Calculated properties

Within r²SCAN with half a core hole, an O atom (neighbours Ga at 1.81 Å (which has 4 O), In at 2.11 Å (5 O), In at 2.16 Å (6 O)) in amorphous indium gallium zinc oxide with an atomic ratio of In:Ga:Zn = 3:2:1 (quenched structure 3, no defects, broadening of 1 eV, energy axis shifted so the ZnO peak matches experiment) (remark: such values missed their lab check; a learned potential made the glass) is found to have an onset of the O K-edge absorption (where the cross-section reaches 0.25 Mb) of 532.03 eV, a centroid of the O K-edge absorption (over 528 to 548 eV) of 538.67 eV, a peak energy of the O K-edge absorption (1st of 3 peaks) of 534.5 eV, a peak energy of the O K-edge absorption (2nd of 3 peaks) of 537.4 eV and a peak energy of the O K-edge absorption (3rd of 3 peaks) of 539.2 eV.
A fluorine substitutional on carbon (F_C) in beta-carborundum (net spin moment: 1 μB for charge +2, 0 μB for charge +1) was studied in r2SCAN (remark: one vibration describes it poorly; such barriers missed their lab check, and real ones can be far lower), where its classical capture barrier from the configuration-coordinate curves (hole capture at charge +1) equals 0.00 eV.
copper replacing aluminum at a Σ5 (210)[001] symmetrical tilt boundary in CsCl-structured NiAl (areal solute density 1.36 atoms/nm²) was studied in LAK + Landauer transport (remark: the same calculation in r2SCAN missed its lab check on pure metals' clean boundaries; may not be converged), where its specific resistance added to the clean boundary's equals 0.045 fΩ m², its specific resistance equals 0.896 fΩ m², its mean electron reflection probability equals 47.6 % and its Landauer conductance per area equals 0.5315 ×10¹⁵ S/m².
Within LAK on r²SCAN geometries, an O atom (bonded to 1 In, 1 Ga and 1 Zn; to 1 In, 1 Ga and 2 Zn without the defect; 2.56 Å from the defect) at interstitial H (charge -1; as H on metal; nearest metals In at 1.8 Å, In at 1.9 Å, Zn at 2.7 Å, Zn at 3.0 Å and In at 3.2 Å) in amorphous In-Ga-Zn oxide (In:Ga:Zn = 2:1:1) (remark: such values missed their lab check; a learned potential made the glass; usually not the lowest form at this charge) is found to have a quadrupole coupling C_Q of ¹⁷O of 4.88 MHz.